Simulation summary

iridium adatom on Ir(211) with preadsorbed oxygen at an areal density of 3.7 O atoms/nm², 1.09 nm² cell by rev-vdW-DF2 → shortest bond from adsorbate Ir to surface Ir 2.56 Å